Crystal & Symmetry & Case & Functional & Transition-state osmium magnetic moment [μB] & Relaxation volume at the saddle point [Å3] & Shortest Os-Si interatomic distance at the saddle point [angstrom] & Shortest Os-Ti interatomic distance at the saddle point [angstrom] \\
\hline
titanium disilicide (TiSi2) & Cmcm, orthorhombic & osmium interstitial migration, setting with a shortest and b longest & r2SCAN & 0 & 27.3 & 2.27 & 2.68 \\